DFT results

When the hafnium telluride Hf3Te2 (No. 139) is calculated with optB86b-vdW, the net magnetic moment μ is 0.0 μB/atom.